Formula, Symmetry, Functional, Remark, Result
monoclinic AlYBaS4, "P2_1/m, #11", r2SCAN+rVV10, has imaginary modes, most imaginary phonon frequency -76 cm-1; highest phonon frequency 529 cm-1; highest longitudinal phonon frequency at gamma 529 cm-1
Sr2ScIrO6, C2/m, r2SCAN meta-GGA, has imaginary modes, most imaginary phonon frequency -42 cm-1
ZrTi2N4, Cmcm, r2SCAN meta-GGA, has imaginary modes, most imaginary phonon frequency -34 cm-1
rhombohedral Cd4KP3, "R-3m, #166", r2SCAN meta-GGA, has imaginary modes, most imaginary phonon frequency -22 cm-1; highest phonon frequency 304 cm-1; highest longitudinal phonon frequency at gamma 295 cm-1